Simulation summary

Calculations on C54 TiSi₂ (+2% equibiaxial strain in (001)) with PET-OMat-S (machine-learned potential) yield a ΔE vs. the undeformed cell of 9.371 meV per atom and an average in-plane stress (tensile positive) of 5.152 GPa.
Calculations on Sn5SiGe6 (space group P31m) (+2% biaxial strain in the (0001) plane) with PW91 (remark: doubtful) yield a ΔE vs. the undeformed cell of 7.765 meV per atom.
With r2SCAN+D3(BJ), we obtain for 2H-SnS₂ (-2.4% equibiaxial strain in (0001)) a ΔE vs. the undeformed cell of 14.98 meV per atom and an average in-plane stress (tensile positive) of -4.362 GPa.
Calculations on filled skutterudite Fe₄LaP₁₂ (+2.25% equibiaxial strain in (001)) with LDA yield a ΔE vs. the undeformed cell of 16.64 meV per atom and an average in-plane stress (tensile positive) of 8.345 GPa.
Calculations on 2H-GaSb (ε_[112̄0] = +1.2%, uniaxial) with PBE+D3 yield a ΔE vs. the undeformed cell of 1.045 meV per atom and an axial stress under uniaxial loading (tensile positive) of 0.913 GPa.
With GFN1-xTB (tight binding), we obtain for zinc-blende InAs (space group F-43m) (+2% uniaxial strain along [001], other dimensions held) a ΔE vs. the undeformed cell of 2.206 meV per atom and an axial stress under uniaxial loading (tensile positive) of 1.252 GPa.
Calculations on LiNaSiH₆ (space group No. 216) (ε_[111] = +1%, uniaxial) with PBEsol+D3(BJ) yield a ΔE vs. the undeformed cell of -0.031 meV per atom and an axial stress under uniaxial loading (tensile positive) of 0.577 GPa.
With PBE, we obtain for ZrHfO₄ (space group No. 7) (-1% equibiaxial strain in (001)) a ΔE vs. the undeformed cell of 3.043 meV per atom and an average in-plane stress (tensile positive) of -4.356 GPa.